First-principles data

| crystal | symmetry | case | measured | theory | remark | result |
|---|---|---|---|---|---|---|
| sodium silver thallium sulfide (Na2AgTl3S6) | C2/m | +2.25% biaxial strain in the (001) plane, other dimensions held | - | sX-LDA | - | calculated smallest direct gap 0.879 eV |
| B6NP5 | Pmm2 | -3% biaxial strain in the (001) plane | - | r2SCAN+D4 | - | hole mass (harmonic mean over directions) 0.323 m_e; median energy of the optical transitions 6.845 eV |
| Zn2MnO3 | P-3m1 | - | - | rigid-ion Morse (force field) | without LO-TO splitting | highest zone-center phonon 681 cm-1 |
| intermetallic CrIr | P4/mmm | - | - | PET-OMat-S (machine-learned potential) | - | volume 13.1 Å³/atom |
| zirconium selenide (Zr3Se2) | I4/mmm | at 3 GPa | - | r2SCAN+D3(BJ) | - | volume 20.6 Å³/atom |
| intermetallic MnPtGa2 | P4/mmm | - | - | MACE-MPA-0 (machine-learned potential) | not the ground state | volume 14.5 Å³/atom |
| tetragonal beta-bismuth trioxide | - | - | band gap = 2.58 eV (β, indirect) | PBEsol+D3(BJ) | - | calculated band gap 1.59 eV |
| lutetium molybdenum oxide (Lu3MoO) | R-3c | - | - | GGA-PBEsol | - | formation energy -1.02 eV/atom |
| thallium(I) nitrite | P3121 | +2.4% biaxial strain in the (0001) plane | - | MACE-MPA-0 (machine-learned potential) | - | energy relative to the unstrained cell 1.545 meV/atom; mean in-plane stress, positive in tension 0.542 GPa |
| Fe2Co3Al | C2/m | - | - | PET-OMat-S (machine-learned potential) | - | bulk modulus 166 GPa |
| intermetallic USn | P4/mmm | - | - | GGA-PBEsol | - | volume 22.5 Å³/atom |
| chromium mononitride | I4/mmm | - | - | r2SCAN+SOC | - | magnetic moment 0.00 μB/atom |